formula	space group	method	result
fcc Y	#225	r²SCAN	Im ε_inter at ħω = 0.5 eV 34; Im ε_inter at ħω = 0.75 eV 30; Im ε_inter at ħω = 1 eV 25; Im ε_inter at ħω = 1.25 eV 28; Im ε_inter at ħω = 1.5 eV 20; Im ε_inter at ħω = 2 eV 16
tetragonal Zr5InGa2	#140	r²SCAN	magnetisation μ0M 0.24 T; spin polarisation at the Fermi level 0.0 %